DFT results

Q: What does PET-OMat-S (machine-learned potential) give for CdSnZn2Te4 in I-4, #82 (+0.75% uniaxial strain along [001])?
A: The lowest zone-centre optic mode frequency (negative when imaginary) is 46.62 cm⁻¹.